{"compound": "Ag8In3", "space_group": "C2/m, #12", "system": "(110) surface, t_film = 3.7 Å", "method": "BEEF-vdW", "remark": "doubtful: it includes the strain energy of another functional's geometry", "E_surf [J/m²]": 0.7}